DFT results

Within HSE06, a magnesium-on-carbon substitution in 3C-SiC (remark: this charge state isn't settled) is found to have a r_min(Mg–C), charge state q = +4 of 2.13 angstrom, an off-center distance of the Mg dopant, charge state +4 of 1.30 angstrom, a r_min(Mg–C), charge state q = +3 of 2.14 angstrom, an off-center distance of the Mg dopant, charge state +3 of 1.28 angstrom, a r_min(Mg–C), charge state q = +1 of 2.14 angstrom and an off-center distance of the Mg dopant, charge state +1 of 1.27 angstrom.